The reaction Mg-O + H2O → Mg-OH + H-O of one molecule with one Mg-O bond in a-MgSiO<sub>3</sub> (at one 1.91 Å bond picked for a low transition state, with the attacked Mg bonded to 5 O, and the leaving O to 1 Si and 2 Mg at angles of 88° and 170° to the bond, with the molecule beside it, before it reacts) was studied in r²SCAN+rVV10 (remark: a learned potential made the glass; other bonds change too), where its Bader charge of the attacked Mg equals 1.72 e, its Bader charge of the leaving O equals -1.63 e, its Bader charge of the molecule's O equals -1.36 e and its Bader charge of the transferred H equals 0.66 e.